When S3 Se2 Sn3 Te1 (R3, No. 146) is calculated with r2SCAN+D3(BJ)-ATM+SOC, the mean electron mass is 0.35 electron masses.
When TaSiC2 (Pmn21) is calculated with HSE06, the calculated band gap is 0.00 eV.